DFT results

Calculations on Al4NP2As (space group P-4m2, no. 115) with HSE06 yield a lowest ω_opt(Γ) (< 0 if imaginary) of 93.52 cm-1.
With r2SCAN, we obtain for zincblende SiGe an average lattice thermal conductivity at 300 K of 132.5 W/(m K) and an average κL at 300 K (isotopically pure) of 201.0 W/(m K).
With Stillinger-Weber (force field), we obtain for Cd3HgSTe3 (space group Pm) (at 6 GPa) a lowest ω_opt(Γ) (< 0 if imaginary) of 48.80 cm-1.
With PBEsol, we obtain for Ga4AlP3As2 (space group R3m, no. 160) (under biaxial strain of +3% in the (10-10) plane) a lowest ω_opt(Γ) (< 0 if imaginary) of 45.96 cm-1.
Calculations on CdMnP (space group P4/nmm) with HSE06 yield a net magnetic moment μ of 1.37 Bohr magnetons per atom.
With r2SCAN+D3(BJ)-ATM, we obtain for K3AuC4N4 (space group R3c, no. 161) a lowest ω_opt(Γ) (< 0 if imaginary) of 33.32 cm-1, a mean clamped-ion dielectric constant of 2.596, a static refractive index n(0) averaged over directions of 1.611 and a birefringence (ne − no) of -0.024.
Calculations on TiPtSi (space group F-43m, no. 216) (under biaxial strain of +3% in the (110) plane) with PBEsol on HSE06 bands + spin-orbit coupling yield a hole mobility μh normal to the plane of strain at 300 K of 246.8 cm²/Vs.
With EAM (force field), we obtain for TiTaCu (space group P4/nmm) a single-crystal elastic constant C44 of 70.43 GPa, a ν_VRH of 0.333, a longitudinal acoustic velocity (polycrystalline average) of 3.994 km s⁻¹, a polycrystalline shear wave velocity of 1.997 km s⁻¹ and an elastic Debye temperature θD of 263.8 K.
With PBEsol, we obtain for Sc4N3 (space group Pm-3m, no. 221) a bulk elastic modulus of 175 GPa.
With PBEsol, we obtain for Mg2Pb3S4Se (space group R3m) an effective mass of electrons of 0.58 m₀.
With N12, we obtain for ScSb (space group P63/mmc, no. 194) (at a pressure of 1 GPa) a near-Fermi-level density of states (DOS, window half-width ≈ 0.2 eV) of 0.273 states/eV per atom and a mean carrier speed at the Fermi energy of 5.284 10⁵ m/s.
With r2SCAN, we obtain for K4NaAg3O4 (space group I-42m, no. 121) (remark: doubtful) a mean clamped-ion dielectric constant of 4.553 and a static refractive index n(0) averaged over directions of 2.134.
Calculations on cinnabar (HgS) (under biaxial strain of +3% in the (0001) plane) with rev-vdW-DF2 yield a lowest ω_opt(Γ) (< 0 if imaginary) of 37.34 cm-1.
Calculations on WNbAl10 (space group P312, no. 149) with HSE06 yield a lowest ω_opt(Γ) (< 0 if imaginary) of 130.5 cm-1.
Calculations on B3P2Bi (space group P3m1, no. 156) with LDA yield an enthalpy of formation of 0.22 eV atom⁻¹.
Calculations on SrZrP2O8 (space group P-3m1, no. 164) with LDA yield a bulk elastic modulus of 87 GPa.